First-principles data

Compound  Case  Functional  Remark  Effective electron correlation energy, U_eff, of the defect in charge state +1 [eV]  Effective electron correlation energy, U_eff, of the defect in charge state 0 [eV]  Effective electron correlation energy, U_eff, of the defect in charge state -1 [eV]
near-interface V_Si at SiO2/4H-SiC(1-100)  on the 4H-SiC side, 2.1 Å from interface 2, site with 4 C nearest neighbors  TASK  one site in one model; the defect moves or rebonds away from this site; includes a wider rearrangement of the stack; the same calculation in HSE06 missed its lab check  1.28  -0.30  0.36